Calculated properties

Crystal, Space group, System, Theory, Remark, E_surf [J/m^2]
Sc₂Ir₃Al₉ (311̄), #15, -, r2SCAN, -, 1.7
MgAuTe₂ (011̄1), #164, -, r²SCAN+rVV10, perhaps lowered by a distortion, 0.3
Eu₄ZrN₄ (111̄), #15, -, r2SCAN, -, 0.7
PdSe (111), #84, -, r2SCAN, -, 0.8
double perovskite Ca₂MgTeO₆ (101̄), -, -, r2SCAN, -, 1.4
SmCoGe₂ (010), #63, -, r2SCAN, -, 1.1
LiCaB9, C2/m, (11-2) surface, r2SCAN, -, 1.9
ZnV₂O₆ (110), #136, -, r²SCAN+rVV10, -, 0.7